bare zinc-blende ZnS(110), C atom (bonded to H, N and C; one of 2 alike) of intact adsorbed pyridine, θ = 0.82 nm⁻² | HSE06 ΔSCF on r2SCAN+rVV10 geometries (remark: its lab check passed, but had no case like this; less sure, as electrons probably drifted into a level that the hole pulls down) | E_B(C 1s) (adsorbate-free surface E_vac = 0, calibrated to one experimental line): 291.64 eV